Computed values

gallium(III) nitride, oxygen–vacancy complex (ON–VGa), charge -1, spin 1/2, about C1 symmetry, nucleus: Ga with 4 N at 1.92 to 1.95 Å, 1.92 Å from the atom with the most spin by HSE06 => ⁶⁹Ga quadrupolar coupling constant C_Q 11.1 MHz, η_EFG 0.47, N↑ − N↓ in the atom's Voronoi cell -0.004 electrons, s-projected spin magnetization within the atom's PAW sphere -0.006 electrons, l = 1 component of the spin population in the atom's PAW sphere -0.011 electrons, atomic d spin population ρ_d (PAW sphere) 0.009 electrons